First-principles data

Crystal; Symmetry; Case; Theory; Remark; Result; measured
LuInSc2Tl4Se8; C2/m; pressurized to 2 GPa; r²SCAN; -; V/N 26 A^3/atom; -
Co2WGe3; P-4m2; -; GGA-PBEsol; -; "N(E) within ~0.2 eV of EF 0.211 states/eV per atom; G_Hill 67.69 GPa; E_Hill 180.4 GPa; c11 301.3 GPa; c12 118.5 GPa; c13 119.8 GPa"; -
LaZr2Pd2; I4/mmm; -; HSE; doubtful: it includes the strain energy of another functional's geometry; E_f -0.6 eV/atom; -
B2PAs; I-42d; -; GGA-PBEsol; -; V/N 13 A^3/atom; -
Co2Hf3Si4; C2/m; -; r²SCAN; -; average Co-site bond length (4 nearest neighbors) 2.256 Å; -
In4BP4Sb; Imm2; -; GAM; without LO-TO splitting; highest optical phonon frequency at Γ 439 cm⁻¹; -
Fe5In; Cmmm; -; GGA-PBEsol; -; magnetic moment 1.9 μB/atom; -
Nb2RhCu3Al2; P3m1; at the lattice parameters of Hf2RhCu3Al2; r²SCAN; -; N(E) within ~0.2 eV of EF 0.461 states/eV per atom; -
AgCu2GaSe4; I-42m; -; PBEsol+DMFT; -; computed E_gap 0.0 eV; -
cobalt; Fm-3m; uniaxially strained by -1% along [001]; WC; -; magnetic moment 1.6 μB/atom; unstrained Co (fcc, Fm-3m): saturation moment per atom 1.7 μB (approximate value)
SrNiPdSi; R3m; -; SOGGA; -; "N(E) within ~0.2 eV of EF 0.555 states/eV per atom; mean carrier speed at the Fermi energy 5.717 10⁵ m/s"; -
C20H14N4; P-1; pressurized to 1.5 GPa; GW (G₀W₀@r2SCAN); -; computed E_gap 3.6 eV; -